Computed values

r-TiAl2, Ni(Al) (next to 8 Al and 4 Ti), on 1 of 16 sublattice sites | M06-SX | density of states within about 0.4 eV of the Fermi level 0.279 states/eV per atom
ordered Sc0.6Ga0.4N, slab cut parallel to the (001) plane, ~8 Å slab cut parallel to the {110} planes of the cubic parent structure | r2SCAN meta-GGA | ionization potential 2.96 eV
Ca2Au3Bi (P6/mmm), Sr substituting for Ca (next to 12 Au and 2 Ca), 1 in 12 | PET-OMat-S (machine-learned potential) | substitution energy -0.16 eV
Sr3Cu2O5(010) surface (No. 71), 3.9 Å thick film | r2SCAN meta-GGA | surface energy 1.11 J/m²